BiBO3 in P6322 | r²SCAN | net spin moment: 0.00 Bohr magnetons per atom
Ir3Ru3Th2B4 in Imm2 | r²SCAN | formation enthalpy: -0.70 eV/atom
BeLaO in Cmcm | vdW-DF3-opt2 | net spin moment: 0.00 Bohr magnetons per atom
Ni4MnO8 in P1 | r2SCAN+U | net spin moment: 0.23 Bohr magnetons per atom
Au2SbTe3 in R-3 | the learned potential PET-MAD, at its own relaxed structure and not DFT's | volume after relaxation with a machine learning potential: 27.33 A^3/atom | ML-potential energy of formation for structures optimised with the same potential: -0.013 eV/atom | ΔE_MLIP vs. competing phases (all phases MLIP-relaxed): 100 meV/atom
LiTlMgTe2 in I-4m2 | r2SCAN+rVV10 | volume per atom: 29.6 A^3/atom
LaLi in Pm-3m | r²SCAN | maximum local magnetic moment: 0.24 Bohr magnetons | net magnetization: 0.12 T | magnitude of the spin polarisation P at the Fermi energy: 2 % | energy of the lowest non-ferromagnetic order relative to the ferromagnetic state: 9 meV per magnetic atom
KSi2O4Cl in R-3m | r2SCAN+rVV10 | modulus of rigidity (G): 14 GPa | modulus of elasticity: 37 GPa
VTl2RbO4 in Imm2 | r2SCAN+rVV10 | density: 6.31 g/cm³ | decomposition energy (negative if stable): 21 meV/atom | cohesive energy of the solid: 4.63 eV/atom
CrLuCs2S4 in R-3m | r2SCAN+rVV10 | volume per atom: 25.0 A^3/atom
iron(III) oxide in P-1 | r2SCAN+U | density: 4.85 g/cm³ | decomposition energy (negative if stable): 63 meV/atom; vs measured: Fe2O3 (haematite, R-3c): density = 5.2 g/cm³
Ga2RhEu in Cmcm | r²SCAN | formation enthalpy: -0.71 eV/atom